Simulation summary

When the (100) face of HfO₆Sr₂Ti [#87] (8.5 Å thick layer) is calculated with PBE, the specific surface energy is 1.04 J/m2. When the (100) surface of SnGeO4 [Cmmm] (6.5 Å film) is calculated with PBE, the specific surface energy is 0.81 J/m2. When the (101̄0) face of w-AlN (5.4 Å thick layer) is calculated with PBE, the specific surface energy is 1.98 J/m2. When the (100) face of MnP-type NiSi [#62] (7.7 Å thick layer) is calculated with r²SCAN+rVV10 (remark: doubtful: it includes the strain energy of another functional's geometry), the specific surface energy is 2.59 J/m2. We ran PBE on the (010) face of Ga₆NbTa [#12] (7.7 Å thick layer) and found that its specific surface energy is 1.44 J/m2. When the (11-20) surface of GaAlN2 [P3m1] (9.4 Å film) is calculated with PBE (remark: doubtful: it includes the strain energy of another functional's geometry), the specific surface energy is 2.01 J/m2. We ran LDA on the (112̄0) face of wurtzite InSb (9.2 Å thick layer) (remark: doubtful: it includes the strain energy of another functional's geometry) and found that its specific surface energy is 0.45 J/m2. We ran PET-OMat-S (machine-learned potential) on the (100) surface of tetragonal BaNi2As2 [I4/mmm] (12.2 Å film) and found that its specific surface energy is 0.57 J/m2. When the (112̄0) face of CrSb₂Ti [#164] (8.1 Å thick layer) is calculated with PBE (remark: doubtful: it includes the strain energy of another functional's geometry), the specific surface energy is 1.14 J/m2. We ran PBE on the (010) face of MnP-type GePd (3.6 Å thick layer) (remark: doubtful: it includes the strain energy of another functional's geometry) and found that its specific surface energy is 0.83 J/m2. When the (110) face of HfRu₂Sc [#123] (4.6 Å thick layer) is calculated with PBE, the specific surface energy is 2.04 J/m2. When the (100) face of AlAsFe₆N₂ [#121] (7.8 Å thick layer) is calculated with r2SCAN (remark: doubtful: it includes the strain energy of another functional's geometry), the specific surface energy is 1.41 J/m2. When the (112̄0) face of CGeSiSn [#156] (3.7 Å thick layer) is calculated with rev-vdW-DF2 (remark: doubtful: it includes the strain energy of another functional's geometry), the specific surface energy is 0.85 J/m2. We ran LDA on the (001) surface of FeSi-type RuSi [P213] (4.7 Å film) (remark: doubtful: it includes the strain energy of another functional's geometry) and found that its specific surface energy is 2.43 J/m2. We ran PBE on the (11-20) surface of SnHfGe2 [R3m] (17.4 Å film) (remark: doubtful: the cells may differ in a second way, such as a distortion that only some of them made, so their differences needn't come from the stated change) and found that its specific surface energy is -1.00 J/m2. We ran PBEsol on the (101) face of NiSi₄Ti [#123] (9.5 Å thick layer) and found that its specific surface energy is 1.58 J/m2. We ran r2SCAN on the (100) face of NiSi₂Ti [#31] (3.8 Å thick layer) (remark: doubtful: it includes the strain energy of another functional's geometry) and found that its specific surface energy is 1.58 J/m2. When the (100) face of GeO₄Si [#4] (4.4 Å thick layer) is calculated with PBEsol, the specific surface energy is 0.48 J/m2. We ran PBE on the (010) face of C₆Ge₂SiSn₃ [#8] (15.3 Å thick layer) and found that its specific surface energy is 1.76 J/m2. When the (101̄0) face of Al₆CuPt₂ [#164] (7.2 Å thick layer) is calculated with PBE, the specific surface energy is 1.50 J/m2. When the (100) face of CGeSi₂ [#31] (5.2 Å thick layer) is calculated with PET-OMAD-S (machine-learned potential), the specific surface energy is 1.38 J/m2. When the (11-20) surface of InPb [R-3m] (7.0 Å film) is calculated with PET-MAD-S 1.6 (machine-learned potential), the specific surface energy is 0.33 J/m2. We ran PBEsol on the (110) surface of B2 MgAu [Pm-3m] (6.9 Å film) and found that its specific surface energy is 0.97 J/m2. When the (110) surface of TaP [I41md] (3.5 Å film) is calculated with r2SCAN (remark: doubtful: it includes the strain energy of another functional's geometry), the specific surface energy is 2.29 J/m2.